First-principles data

r²SCAN+rVV10 shifted to the HSE06 gap run on C₁₆H₁₆N₄O in P1̄ finished: theoretical optical absorption onset relative to E_g = 0.11 eV, absorption threshold for vertical transitions at α = 10 μm⁻¹ = 3.18 eV, α at 589 nm (direct transitions only) = 0.00 per μm, photovoltaic efficiency limit of a 0.5 μm film from direct optical transitions = 2.9 %
r²SCAN+rVV10 run on Ba₂TiSe₃S in Immm finished: average volume of barium atoms by Bader partitioning = 27.0 Å³, average volume of titanium atoms by Bader partitioning = 9.3 Å³, average volume of selenium atoms by Bader partitioning = 34.9 Å³, average volume of sulfur atoms by Bader partitioning = 25.2 Å³
DFT (r2SCAN) run on ScMg2Zr in P4/mmm finished: scandium site moment = -0.08 Bohr magnetons, zirconium site moment = 0.23 Bohr magnetons
DFT (r2SCAN) run on CrFeGaC in P3̄m1 finished: rigidity modulus = 96.8 GPa, E = 242 GPa, ν = 0.25, D_calc = 6.93 g/cm3, bulk modulus (K) = 160 GPa, elastic anisotropy index Aᵁ = 0.02